Calculated properties

[SCAN] LaRhP (P63/mmc) (remark: doubtful: the average over energy may be far from the value at the Fermi level itself, and can even change the other way): DOS within ~0.2 eV of E_F = 0.811 states/eV per atom